First-principles data

BEEF-vdW predicts that the manganese telluride MnTe$_{2}$ in P-3m1, No. 164 (on the lattice of VTe2) (remark: doubtful: it relaxed to a cell whose proportions differ from the given one's by over 8%) has a net magnetization of 0.97 μB per atom.

PBEsol gives the nickel rhodium fluoride NiRhF$_{6}$ in R-3, No. 148 (-1.2% biaxial strain in the (0001) plane) a net magnetization of 0.37 μB per atom.

LDA gives the Ta-Fe-Ni compound TaFeNi$_{2}$ in I4/mmm, No. 139 a net magnetization of 0.41 μB per atom.

HSE06 gives BaCrF6 in R-3 a net magnetization of 0.25 μB per atom.

r2SCAN predicts that Ba₂LaRuO₆ in R3̄, #148 (+0.75% biaxial strain in the (0001) plane) (remark: not the ground state) has a net magnetization of 0.30 μB per atom.

HSE06 predicts that the Ni-Cu-Pt compound Ni$_{3}$CuPt$_{2}$ in C2/m, No. 12 has a net magnetization of 0.59 μB per atom.

SOGGA gives the titanium vanadium oxide TiV$_{3}$O$_{6}$ in R3, No. 146 a net magnetization of 0.34 μB per atom.

HSE06 predicts that BaCoAsO$_{6}$ in P312, No. 149 has a net magnetization of 0.22 μB per atom.

r2SCAN+rVV10 gives D022 VPd$_{3}$ in I4/mmm, No. 139 (+3% shear strain between [100] and [001]) a net magnetization of 0.31 μB per atom.

vdW-DF-C09 gives the Mn-Fe-Al compound Mn$_{3}$FeAl$_{4}$ in P4/mmm, No. 123 a net magnetization of 0.75 μB per atom.

LDA (VWN) predicts that the W-Fe-Ni compound WFe$_{2}$Ni in P4/mmm, No. 123 (at 2.5 GPa) has a net magnetization of 0.37 μB per atom.

PBEsol predicts that the strontium cobalt oxide SrCoO$_{2}$ in P3$_{1}$21, No. 152 has a net magnetization of 0.75 μB per atom.

EV93 gives the V-Ru-Ag-Zn compound VRuAgZn in F-43m, No. 216 (on the lattice of VRuRhZn) a net magnetization of 0.29 μB per atom.

r2SCAN gives the copper vanadium oxide CuV$_{2}$O$_{6}$ in P-1, No. 2 (+1% uniaxial strain along [001]) a net magnetization of 0.11 μB per atom.

PBEsol gives the Mo-Mn-Al compound MoMn$_{2}$Al in Fm-3m, No. 225 (-4.5% biaxial strain in the (001) plane) a net magnetization of 0.22 μB per atom.

BLYP gives TiTaCd2 in P4/mmm a net magnetization of 0.25 μB per atom.

r2SCAN gives the iron silicide Fe$_{2}$Si in P-3m1, No. 164 (+1.5% shear strain between [0001] and [11-20]) (remark: doubtful) a net magnetization of 0.67 μB per atom.

r2SCAN gives the La-Co-Cd compound LaCoCd$_{5}$ in P4/mmm, No. 123 (on the lattice of LaCoIn5) a net magnetization of 0.24 μB per atom.

r2SCAN+SOC predicts that FeRhSi2 in P4/mmm has a net magnetization of 0.30 μB per atom.

optB86b-vdW gives the Ru-Co-Ag compound RuCo$_{2}$Ag in P3m1, No. 156 (at 6 GPa) a net magnetization of 0.71 μB per atom.

BLYP predicts that Mn$_{7}$S$_{3}$Te$_{4}$ in Imm2, No. 44 (on the lattice of Zn7S3Te4) has a net magnetization of 2.29 μB per atom.

LAK predicts that VMoSSe₃ in P3m1, #156 (on the lattice of NbMoSSe3) has a net magnetization of 0.17 μB per atom.

rSCAN gives L12 Fe3Ga in Pm-3m a net magnetization of 1.80 μB per atom.

MGGAC gives orthorhombic CuGeO$_{3}$ (-0.5% biaxial strain in the (001) plane) (remark: not the ground state) a net magnetization of 0.20 μB per atom.